According to r2SCAN, MgNbPt2 in I4/mmm, tetragonal has a crystal density of 13.05 g cm⁻³, a decomposition energy (negative if stable) of 178 meV/atom, an energy of cohesion of 5.51 eV atom⁻¹ and an electronic density of states at the Fermi level N(EF) of 0.43 per eV per atom.